SevenNet-0 (machine-learned potential) predicts that UCo2 (Fd-3m) has a formation energy of -0.30 eV/atom.